## Mg2SeTe in #123
vdW-DF2 results
Debye temperature from elastic constants: 305.0 K

## HfZr2BC in #15
optB88-vdW results
D(E) averaged from about 0.4 eV below to about 0.4 eV above EF: 0.538 states/eV per atom
mixing energy relative to HfZr2C2 and HfZr2B2 in the Immm structure: -3.675 meV/atom

## AgZrSe2 in #164
r2SCAN-L results
D(E) averaged from about 0.2 eV below to about 0.2 eV above EF: 0.482 states/eV per atom
Fermi-surface average of vF: 4.409 10⁵ m/s

## Pt3Au2Cu in #164, -1.5% uniaxial strain along [1-100], other dimensions held
SevenNet-l3i5 (machine-learned potential) results
strain energy per atom: 3.324 meV/atom
uniaxial stress σ (positive in tension): -4.607 GPa

## ScGe2SbSe5 in P3m1
optPBE-vdW results
E_f: -0.63 eV/atom

## Ti2PtAuIn2 in #187
vdW-DF results
mean atomic volume: 19.3 Å³/atom

## B20 NiSi in P213
TM results
D(E) averaged from about 0.2 eV below to about 0.2 eV above EF: 0.330 states/eV per atom

## Na2LiInBr2Cl4 in #1, +1.6% uniaxial strain along [100], other dimensions held
r2SCAN results
total (electronic + ionic) dielectric constant: 6.8